Simulation summary

When Si (Fd-3m) with Sb on 3.12% of the Si sites (1.5×10²¹ cm⁻³) (periodic array of neutral dopants, at the undoped r2SCAN lattice, no spin-orbit coupling) is calculated with DFT-r2SCAN (remark: the same calculation in HSE06 missed its lab check), the calculated change in the band gap (undoped host with as many electrons in jellium) is -0.016 eV, the optical effective mass (undoped host with as many electrons in jellium) is 0.368 m_e and the unscreened plasma energy (undoped host with as many electrons in jellium) is 2.41 eV.